First-principles data

## the reaction Hf(NH3)Cl3* → Hf(NH3)Cl2* + Cl* on Hf/N-terminated HfN(100)
harmonic transition-state theory on r2SCAN+rVV10//rev-vdW-DF2 results
remark: the same calculation in rev-vdW-DF2 missed its lab check on barriers
log10 of the forward rate constant in s⁻¹ (200 °C): 7.9
log10 of the forward rate constant in s⁻¹ (300 °C): 8.7
log10 of the forward rate constant in s⁻¹ (400 °C): 9.2
log10 of the backward rate constant in s⁻¹ (300 °C, per site at unit coverages): 7.8

## surface reaction AlH(CH3O)* → AlH* + CH3O* over Al-terminated D0_23-ZrAl3(110)
harmonic transition-state theory on rev-vdW-DF2 results
remark: this method missed its lab check on barriers
log10 of the forward rate constant in s⁻¹ (200 °C): 6.2
log10 of the forward rate constant in s⁻¹ (300 °C): 7.2
log10 of the forward rate constant in s⁻¹ (400 °C): 8.0
log10 of the backward rate constant in s⁻¹ (300 °C, per site at unit coverages): 8.5

## reaction ScCp3* → ScCp2* + (Cp)* on Al/Sc-terminated Al3Sc(111) precovered with 15.3 Al per nm², 2.03 nm² cell
harmonic transition-state theory on RPBE//rev-vdW-DF2 results
remark: the surface itself rearranges; the layer rearranges into a higher form than its reference, and a lower one may exist; only an estimate, as no saddle converged; may be too fast, as any rise to the separated fragments isn't counted
log10 of the forward rate constant in s⁻¹ (200 °C): 3.5
log10 of the forward rate constant in s⁻¹ (300 °C): 5.0
log10 of the forward rate constant in s⁻¹ (400 °C): 6.0
log10 of the reaction probability per collision from the gas (300 °C): -13.4

## HCOOH* dissociation to COOH* and H* on Ir(111) with 1.9 preadsorbed methylcyclopentadienyl groups per nm², 1.61 nm² cell
harmonic transition-state theory on rev-vdW-DF2 results
remark: this method missed its lab check on clean surfaces' barriers
log10 of the forward rate constant in s⁻¹ (200 °C): 8.1
log10 of the forward rate constant in s⁻¹ (300 °C): 8.7
log10 of the forward rate constant in s⁻¹ (400 °C): 9.1
log10 of the backward rate constant in s⁻¹ (300 °C, per site at unit coverages): 1.8

## reaction Al(N(CH3)2)(dmap)* → Al(N(CH3)2)* + dmap* on Al/Cu-terminated θ-CuAl2(101), dmap: 1-dimethylamino-2-propoxide
harmonic transition-state theory on rev-vdW-DF2 results
remark: this method missed its lab check on barriers; DFT didn't follow the whole path
log10 of the forward rate constant in s⁻¹ (200 °C): -0.8
log10 of the forward rate constant in s⁻¹ (300 °C): 1.9
log10 of the forward rate constant in s⁻¹ (400 °C): 3.8
log10 of the backward rate constant in s⁻¹ (300 °C, per site at unit coverages): 5.0

## CHCCHCHCHC* → CCHCHCHCC* + H* on Al/Ru-terminated RuAl(110)
harmonic transition-state theory on optB88-vdW//rev-vdW-DF2 results
remark: the same calculation in rev-vdW-DF2 missed its lab check on barriers
log10 of the forward rate constant in s⁻¹ (200 °C): 4.7
log10 of the forward rate constant in s⁻¹ (300 °C): 6.3
log10 of the forward rate constant in s⁻¹ (400 °C): 7.4
log10 of the backward rate constant in s⁻¹ (300 °C, per site at unit coverages): 7.0

## the reaction NiCl2* → NiCl* + Cl* on Ni-terminated δ-Ni2Si(100) (axes b < a < c) precovered with 3.8 N(CH3)2 per nm², 1.05 nm² cell
harmonic transition-state theory on r2SCAN+rVV10//rev-vdW-DF2 results
remark: the same calculation in rev-vdW-DF2 missed its lab check on clean surfaces' barriers; the surface itself rearranges; the layer rearranges into a higher form than its reference, and a lower one may exist
log10 of the forward rate constant in s⁻¹ (200 °C): 11.6
log10 of the forward rate constant in s⁻¹ (300 °C): 11.9
log10 of the forward rate constant in s⁻¹ (400 °C): 12.0
log10 of the reaction probability per collision from the gas (300 °C, if the layer doesn't block it): 0.0

## dissociation of adsorbed HCHO into adsorbed HCO and H on Rh(100)
harmonic transition-state theory on RPBE//rev-vdW-DF2 results
log10 of the forward rate constant in s⁻¹ (200 °C): 12.6
log10 of the forward rate constant in s⁻¹ (300 °C): 12.7
log10 of the forward rate constant in s⁻¹ (400 °C): 12.8
log10 of the backward rate constant in s⁻¹ (300 °C, per site at unit coverages): 6.8
log10 of the reaction probability per collision from the gas (300 °C): -0.1

## the reaction SiH3N(CH3)2* → SiH2N(CH3)2* + H* on Si-terminated C54-TiSi2(111) precovered with 1.7 C6H6 per nm², 1.82 nm² cell
harmonic transition-state theory on RPBE//rev-vdW-DF2 results
remark: may be too fast, as any rise to the separated fragments isn't counted
log10 of the forward rate constant in s⁻¹ (200 °C): 12.7
log10 of the forward rate constant in s⁻¹ (300 °C): 12.8
log10 of the forward rate constant in s⁻¹ (400 °C): 12.8

## the reaction HCOOH* → HCOO* + H* on Mo(110) precovered with 5.3 I per nm², 1.12 nm² cell
harmonic transition-state theory on optB88-vdW//rev-vdW-DF2 results
remark: the same calculation in rev-vdW-DF2 missed its lab check on clean surfaces' barriers; the layer rearranges into a higher form than its reference, and a lower one may exist
log10 of the forward rate constant in s⁻¹ (200 °C): 12.3
log10 of the forward rate constant in s⁻¹ (300 °C): 12.7
log10 of the forward rate constant in s⁻¹ (400 °C): 12.9
log10 of the backward rate constant in s⁻¹ (300 °C, per site at unit coverages): 1.2

## reaction SiH3Cl* → SiH3* + Cl* on Si-terminated PtSi(011) (axes b < a < c) precovered with 3.8 CH2CHCH2 per nm², 1.58 nm² cell
harmonic transition-state theory on rev-vdW-DF2 results
remark: this method missed its lab check on clean surfaces' barriers; the barrier may be too high, as the path starts above the reactants' lowest state
log10 of the forward rate constant in s⁻¹ (200 °C): 0.3
log10 of the forward rate constant in s⁻¹ (300 °C): 2.2
log10 of the forward rate constant in s⁻¹ (400 °C): 3.6
log10 of the backward rate constant in s⁻¹ (300 °C, per site at unit coverages): -2.9
log10 of the reaction probability per collision from the gas (300 °C, if the layer doesn't block it): -10.0

## the reaction Al(CH3CH(CH2)CH3)2(iPr-amd)* → Al(CH3CH(CH2)CH3)(iPr-amd)* + CH3CH(CH2)CH3* on Al-terminated Ni2Al3(10-11), iPr-amd: N,N'-diisopropylacetamidinate
harmonic transition-state theory on optB88-vdW//rev-vdW-DF2 results
remark: the same calculation in rev-vdW-DF2 missed its lab check on barriers
log10 of the forward rate constant in s⁻¹ (200 °C): 5.3
log10 of the forward rate constant in s⁻¹ (300 °C): 6.7
log10 of the forward rate constant in s⁻¹ (400 °C): 7.6
log10 of the backward rate constant in s⁻¹ (300 °C, per site at unit coverages): -5.2
log10 of the reaction probability per collision from the gas (300 °C): -0.1

## the reaction SiCl2* → SiCl* + Cl* on Si-terminated HfSi(210) (axes b < c < a)
harmonic transition-state theory on r2SCAN+rVV10//rev-vdW-DF2 results
remark: the same calculation in rev-vdW-DF2 missed its lab check on barriers
log10 of the forward rate constant in s⁻¹ (200 °C): 11.0
log10 of the forward rate constant in s⁻¹ (300 °C): 11.3
log10 of the forward rate constant in s⁻¹ (400 °C): 11.5
log10 of the backward rate constant in s⁻¹ (300 °C, per site at unit coverages): 8.5
log10 of the reaction probability per collision from the gas (300 °C): 0.0

## the reaction CH3OH* → CH2OH* + H* on Ru(10-15) precovered with 2.4 Me-amd per nm², 1.69 nm² cell, Me-amd: N,N'-dimethylacetamidinate
harmonic transition-state theory on RPBE//rev-vdW-DF2 results
remark: the reactant is unbound in this method, so this means little
log10 of the forward rate constant in s⁻¹ (200 °C): 5.2
log10 of the forward rate constant in s⁻¹ (300 °C): 6.4
log10 of the forward rate constant in s⁻¹ (400 °C): 7.3

## surface reaction SiHCH2CHCH2(a) → CH2CHCH2(a) + SiH(a) on NiSi(010) terminated by both Ni and Si atoms (cell with b < a < c)
harmonic transition-state theory on optB88-vdW//rev-vdW-DF2 results
remark: the same calculation in rev-vdW-DF2 missed its lab check on barriers
log10 of the forward rate constant in s⁻¹ (200 °C): 2.6
log10 of the forward rate constant in s⁻¹ (300 °C): 4.4
log10 of the forward rate constant in s⁻¹ (400 °C): 5.7
log10 of the backward rate constant in s⁻¹ (300 °C, per site at unit coverages): 4.8

## the reaction CH2CHCHO* + O* → CH2CHCO* + OH* on Ni(111)
harmonic transition-state theory on optB88-vdW//rev-vdW-DF2 results
remark: the same calculation in rev-vdW-DF2 missed its lab check on barriers
log10 of the forward rate constant in s⁻¹ (200 °C, per site at unit coverages): -0.8
log10 of the forward rate constant in s⁻¹ (300 °C, per site at unit coverages): 1.7
log10 of the forward rate constant in s⁻¹ (400 °C, per site at unit coverages): 3.4
log10 of the backward rate constant in s⁻¹ (300 °C, per site at unit coverages): 3.2

## reaction Si2Cl6* → SiCl2SiCl3* + Cl* on Si-terminated CoSi2(111) precovered with 2.7 Me-amd per nm², 1.49 nm² cell, Me-amd: N,N'-dimethylacetamidinate
harmonic transition-state theory on RPBE//rev-vdW-DF2 results
remark: the layer has a lower arrangement that the search missed; the barrier may be too low, as DFT didn't follow the whole path; may be too fast, as any rise to the separated fragments isn't counted; the reactant is unbound in this method, so this means little
log10 of the forward rate constant in s⁻¹ (200 °C): 9.1
log10 of the forward rate constant in s⁻¹ (300 °C): 9.8
log10 of the forward rate constant in s⁻¹ (400 °C): 10.3

## the reaction Al(CH3)2Cl* → Al(CH3)2* + Cl* on Al/Ni-terminated NiAl(110) precovered with 3.0 Me-amd per nm², 1.64 nm² cell, Me-amd: N,N'-dimethylacetamidinate
harmonic transition-state theory on RPBE//rev-vdW-DF2 results
remark: may be too fast, as any rise to the separated fragments isn't counted; the reactant is unbound in this method, so this means little
log10 of the forward rate constant in s⁻¹ (200 °C): -22.2
log10 of the forward rate constant in s⁻¹ (300 °C): -16.6
log10 of the forward rate constant in s⁻¹ (400 °C): -12.6

## the reaction Ni(CO)* → Ni* + CO* on Si-terminated NiSi2(111) precovered with 10.4 Si per nm², 1.15 nm² cell
harmonic transition-state theory on optB88-vdW//rev-vdW-DF2 results
remark: the same calculation in rev-vdW-DF2 missed its lab check on clean surfaces' barriers; the surface itself rearranges
log10 of the forward rate constant in s⁻¹ (200 °C): -1.7
log10 of the forward rate constant in s⁻¹ (300 °C): 0.7
log10 of the forward rate constant in s⁻¹ (400 °C): 2.5
log10 of the backward rate constant in s⁻¹ (300 °C, per site at unit coverages): 10.7

## cyclo[CH(SiH2)CHCHCHCH]* → (Cp)* + SiH2* on the Mo/Si-terminated tetragonal MoSi2(110) surface
harmonic transition-state theory on rev-vdW-DF2 results
remark: this method missed its lab check on barriers
log10 of the forward rate constant in s⁻¹ (200 °C): 6.2
log10 of the forward rate constant in s⁻¹ (300 °C): 7.6
log10 of the forward rate constant in s⁻¹ (400 °C): 8.5
log10 of the backward rate constant in s⁻¹ (300 °C, per site at unit coverages): 8.1

## the reaction Al(CH3)2F* → Al(CH3)2* + F* on Pt(111)
harmonic transition-state theory on r2SCAN+rVV10//rev-vdW-DF2 results
remark: the same calculation in rev-vdW-DF2 missed its lab check on barriers; a bond is so stretched that an adsorbate may be little more than its pieces; the barrier may be far too high, as the path may not begin at the reactant's lowest pose; a reactant or product has no intact minimum
log10 of the forward rate constant in s⁻¹ (200 °C): -5.7
log10 of the forward rate constant in s⁻¹ (300 °C): -2.4
log10 of the forward rate constant in s⁻¹ (400 °C): -0.1